Simulation summary

Ga₂AlAs₃ (space group P4̄m2), biaxially strained by +3% in the (110) plane
functional: PBE+D3(BJ)
hole mass (harmonic mean over directions): 0.079 m_e

W3RuCN3 (space group P3m1)
functional: SevenNet-l3i5 (machine-learned potential)
lowest optical phonon at the zone centre (negative if imaginary): -34.89 cm⁻¹